Computed values

Within HSE06, Zr5CoSb3 in P63/mcm, no. 193 is found to have an average DOS within approximately ±0.4 eV of the Fermi level of 0.530 states/eV per atom.